First-principles data

Al5CrMn2 (I4/mmm); SevenNet-l3i5 (machine-learned potential); volume 14 Å³/atom
STe2Zn3 (P3m1), ε = +1% along [1-100], all other strain components zero; HSE06; electron band mass 0.18 m_e
FeNi5Al (P4/mmm); r2SCAN (remark: not the ground state; doubtful); VRH shear modulus G 60.84 GPa; VRH Young's modulus 162.5 GPa; elastic constant C11 289.2 GPa; elastic constant C12 72.39 GPa; elastic constant C13 146.7 GPa; elastic constant C33 179.5 GPa
V4CrSe4 (I4/m); PET-OMat-S (machine-learned potential) (remark: without LO-TO splitting); highest Γ-point phonon frequency 334 cm-1
MgSc3Cu2 (P4/mmm); PBEsol; volume 19 Å³/atom
CrO2PSr (P4/mmm), at 4 GPa; LDA; electronic density of states near the Fermi level (within about 0.2 eV) 0.601 states/eV per atom
beta-oxygen (O); PBEsol+D3; largest on-site spin moment 0.625 μ_B
Ag4Cu10NiPt (Pm), under uniaxial strain of +1.5% in the [001] direction; SevenNet-l3i5 (machine-learned potential); strain energy per atom 1.396 meV per atom; uniaxial normal stress (compression negative) 2.151 GPa